formula & case & functional & remark & ground-state q$_{Bader}$(F) [e] & Q$_{Bader}$ of F (final state, incl. core-hole charge) [e] & adsorbate's uptake of Bader electrons in response to core ionisation (overstates the charge transfer) \\
\hline
amorphous InGaZnO$_4$ bearing 6.9 OH groups per square nanometer & F atom (bonded to B, and to Ga of the surface) of intact adsorbed BF3, coverage 0.86 per nm² & r²SCAN on r²SCAN+rVV10 geometries & one small patch, and a learned potential made the glass; the surface is metastable, as it has a lower form; partly dissociated, with a bond stretched by over 18%; a bond of the surface opens & -0.80 & -0.03 & 0.20 \\